Mg on Ge's site in α-quartz GeO2 [P3121] (charge -1, spin 1/2, about C2 symmetry, nucleus: Ge with 4 O at 1.74 to 1.75 Å, 3.74 Å from the atom with the most spin, mean of 2 alike) was studied in r2SCAN on HSE06 geometries, where its CQ(⁷³Ge) equals 9.18 MHz and its atomic spin population (Voronoi partitioning) equals 0.000 electrons.